Computed values

1. amorphous Ga-Zn oxide (Ga:Zn = 5:1), O atom (bonded to 3 Ga and 1 Zn; to 2 Ga and 1 Zn without the defect; 2.84 Å from the defect) at interstitial H (charge -1; as H on metal; nearest metals Ga at 1.5 Å, Zn at 2.0 Å, Ga at 3.0 Å, Ga at 3.3 Å and Ga at 3.3 Å): DFT (r2SCAN) (remark: such values missed their lab check; a learned potential made the glass; usually not the lowest form at this charge; includes a lasting rearrangement of the glass) quadrupole coupling C_Q of ¹⁷O 3.46 MHz, field-gradient asymmetry η 0.58
2. InGaZnO$_4$ quenched into the amorphous state at 270 K ps⁻¹, O atom (bonded to 2 In and 2 Zn; 3.71 Å from the defect) at an O vacancy with one H 3.0 Å away (charge -1; as H on metal; the missing O was bonded to 1 In, 1 Ga and 1 Zn; the metals nearest to the vacant site are Zn at 1.6 Å, In at 2.0 Å, Ga at 2.5 Å, Zn at 3.1 Å and Zn at 3.5 Å): HSE06 on r2SCAN geometries (remark: such values missed their lab check; a learned potential made the glass; it may ionize in a larger cell; metals trap two of the electrons, and in HSE06 such forms are almost never as stable as charge +1; includes a lasting rearrangement of the glass) quadrupole coupling C_Q of ¹⁷O -2.89 MHz
3. indium gallium oxide (amorphous, 1 In per 5 Ga), O atom (bonded to 3 Ga; 3.63 Å from the defect) at interstitial H (charge -1; as a hydroxyl; nearest metals Ga at 2.3 Å, Ga at 2.5 Å, Ga at 2.6 Å, Ga at 2.7 Å and Ga at 2.7 Å): DFT (r2SCAN) (remark: such values missed their lab check; a learned potential made the glass; metals trap two of the electrons, and in HSE06 such forms are almost never as stable as charge +1; includes a lasting rearrangement of the glass) quadrupole coupling C_Q of ¹⁷O 7.01 MHz, field-gradient asymmetry η 0.15
4. gallium zinc oxide (amorphous, 2 Ga per 1 Zn), O atom (bonded to 2 Ga and 1 Zn at 1.82 to 2.02 Å), defect-free, quenched sample 3: DFT (r2SCAN) (remark: such values missed their lab check; a learned potential made the glass) quadrupole coupling C_Q of ¹⁷O 4.06 MHz, field-gradient asymmetry η 0.69
5. indium gallium oxide (amorphous, 3 In per 1 Ga), O atom (bonded to 3 In and 1 Ga; 2.67 Å from the defect) at interstitial H (charge -1; as a hydroxyl; nearest metals In at 2.6 Å, In at 2.6 Å, In at 3.0 Å, In at 3.0 Å and Ga at 3.2 Å): LAK on r2SCAN geometries (remark: such values missed their lab check; a learned potential made the glass; it may ionize in a larger cell; metals trap two of the electrons, and in HSE06 such forms are almost never as stable as charge +1; includes a lasting rearrangement of the glass) quadrupole coupling C_Q of ¹⁷O 2.76 MHz
6. a-InGaZnO (In:Ga:Zn = 1:4:1), O atom (bonded to 3 Ga at 1.84 to 1.90 Å), defect-free, quenched sample 8: HSE06 on r2SCAN geometries (remark: such values missed their lab check; a learned potential made the glass) quadrupole coupling C_Q of ¹⁷O 6.40 MHz
7. amorphous In-Ga-Zn oxide (In:Ga:Zn = 1:2:1), O atom (bonded to 2 Ga and 1 Zn; 2.93 Å from the defect) at an O vacancy (charge +2; the missing O was bonded to 2 Ga and 1 Zn; nearest metals Zn at 2.1 Å, Ga at 2.3 Å, Ga at 2.9 Å, Ga at 3.0 Å and Zn at 3.7 Å): DFT (r2SCAN) (remark: such values missed their lab check; a learned potential made the glass) quadrupole coupling C_Q of ¹⁷O 5.14 MHz, field-gradient asymmetry η 0.52
8. a-InGaZnO (In:Ga:Zn = 2:3:1), O atom (bonded to 1 In, 1 Ga and 1 Zn at 1.89 to 2.11 Å), defect-free, quenched sample 6: DFT (r2SCAN) (remark: such values missed their lab check; a learned potential made the glass) quadrupole coupling C_Q of ¹⁷O 4.82 MHz, field-gradient asymmetry η 0.36
9. a-InGaZnO (In:Ga:Zn = 3:2:1), O atom (bonded to 3 In and 1 Ga; 3.54 Å from the defect) at an O vacancy holding one H (charge +1; as H on metal; the missing O was bonded to 3 In and 1 Ga; nearest metals In at 2.1 Å, In at 2.3 Å, In at 2.3 Å, Ga at 2.4 Å and Ga at 3.7 Å): HSE06 on r2SCAN geometries (remark: such values missed their lab check; a learned potential made the glass) quadrupole coupling C_Q of ¹⁷O 4.83 MHz
10. amorphous Ga2O3, O atom (bonded to 3 Ga; 3.68 Å from the defect) at an O vacancy holding one H (charge -1; as H on metal; the missing O was bonded to 3 Ga; nearest metals Ga at 2.0 Å, Ga at 2.0 Å, Ga at 2.6 Å, Ga at 2.7 Å and Ga at 3.0 Å): HSE06 on r2SCAN geometries (remark: such values missed their lab check; a learned potential made the glass; metals trap two of the electrons) quadrupole coupling C_Q of ¹⁷O 5.67 MHz
11. indium gallium oxide (amorphous, 2 In per 1 Ga), O atom (bonded to 3 In and 1 Ga; 3.99 Å from the defect) at an O vacancy (charge 0; the missing O was bonded to 4 In; nearest metals In at 1.6 Å, In at 2.2 Å, In at 2.2 Å, In at 2.6 Å and In at 3.6 Å): LAK on r2SCAN geometries (remark: such values missed their lab check; a learned potential made the glass) quadrupole coupling C_Q of ¹⁷O -0.94 MHz
12. indium zinc oxide (amorphous, 5 In per 1 Zn), O atom (bonded to 4 In; 3.84 Å from the defect) at an O vacancy holding one H (charge -1; as H on metal; the missing O was bonded to 4 In; nearest metals In at 1.9 Å, In at 2.0 Å, In at 2.3 Å, In at 2.9 Å and Zn at 3.7 Å): LAK on r2SCAN geometries (remark: such values missed their lab check; a learned potential made the glass; it may ionize in a larger cell; metals trap two of the electrons, and in HSE06 such forms are almost never as stable as charge +1) quadrupole coupling C_Q of ¹⁷O -1.30 MHz
13. indium zinc oxide (amorphous, 2 In per 1 Zn), O atom (bonded to 2 In and 2 Zn; 3.63 Å from the defect) at interstitial H (charge +1; as a hydroxyl; nearest metals Zn at 2.5 Å, In at 2.6 Å, In at 2.7 Å, In at 3.1 Å and Zn at 3.1 Å): DFT (r2SCAN) (remark: such values missed their lab check; a learned potential made the glass; includes a lasting rearrangement of the glass; the sign means little, as η is near 1) quadrupole coupling C_Q of ¹⁷O 2.20 MHz, field-gradient asymmetry η 0.99
14. indium gallium oxide (amorphous, 1 In per 2 Ga), O atom (bonded to 3 In; 3.39 Å from the defect) at interstitial H (charge +1; as a hydroxyl; nearest metals Ga at 2.3 Å, In at 2.7 Å, Ga at 3.1 Å, In at 3.3 Å and Ga at 3.3 Å): LAK on r2SCAN geometries (remark: such values missed their lab check; a learned potential made the glass) quadrupole coupling C_Q of ¹⁷O 4.11 MHz